First-principles data

| formula | space group | method | result |
|---|---|---|---|
| AgZnF3 | P4/mbm | hybrid DFT (HSE06) | calculated minimum vertical gap between the valence and conduction bands 3.37 eV; calculated Eg (with SOC) 3.30 eV |
| Ga4Pt3Y | P4/mmm | DFT (r2SCAN) | incompressibility 134 GPa |